First-principles data

When Sr₃As₂ in Fdd2, No. 43 is calculated with DFT-r2SCAN, the effective mass of electrons is 0.23 m0. We ran PBEsol+DMFT on CoAgInSb in P2/m, No. 10 and found that its largest screened d-shell local moment in the paramagnetic phase is 0.302 μ_B, its maximum instantaneous local moment of a d shell is 1.444 μ_B and its quasiparticle mass enhancement is 1.439.